compound	symmetry	system	theory	remark	result
GeC	No. 194	-	HSE06	doubtful: it includes the strain energy of another functional's geometry	enthalpy of formation 0.8 eV atom⁻¹
RuYCa<sub>2</sub>O<sub>6</sub>	No. 12	-	PBEsol	not the ground state	enthalpy of formation -2.5 eV atom⁻¹
C<sub>4</sub>H<sub>7</sub>I<sub>2</sub>NS<sub>2</sub>	No. 9	-	vdW-DF3-opt2	-	calculated smallest direct gap 2.314 eV
Si3Ge5O16	P1	at 6 GPa	HSE06	doubtful	hole eff. mass (directional harmonic avg.) 3.949 mₑ
Al<sub>3</sub>Ru<sub>4</sub>Mo	No. 69	-	PBEsol	doubtful: it relaxed to a cell whose proportions differ from the given one's by over 8%	density of states within about 0.4 eV of the Fermi energy 0.456 states/eV per atom
Mg3CdPbO6	R3m	-	LDA	-	density of states within about 0.4 eV of the Fermi energy 0.400 states/eV per atom
CuAgGa4As2Te4	C222	at 8 GPa	PET-MAD-S 1.6 (machine-learned potential)	-	volume 24 Å³ per atom
BaMg2Si2O7	C2/c	-1% uniaxial strain along [100]	PBEsol	doubtful	hole eff. mass (directional harmonic avg.) 5.982 mₑ
Sn<sub>4</sub>S<sub>6</sub>SeTe	No. 160	-	PET-OMat-S (machine-learned potential)	-	modulus of rigidity (Hill average) 23.07 GPa; E<sub>VRH</sub> 56.86 GPa; elastic constant C<sub>11</sub> 67.36 GPa; elastic constant C<sub>12</sub> 17.29 GPa; elastic constant C<sub>13</sub> 17.47 GPa; elastic constant C<sub>33</sub> 80.29 GPa
SnCaBr<sub>4</sub>	No. 12	-	DD-RSH-CAM	-	calculated smallest direct gap 4.204 eV
BiLaKCsSe<sub>4</sub>	No. 10	-	r2SCAN	-	enthalpy of formation -1.5 eV atom⁻¹
MnP-type MoAs	-	[001]–[010] shear strain: +2.25%	WC	-	density of states within about 0.2 eV of the Fermi energy 0.609 states/eV per atom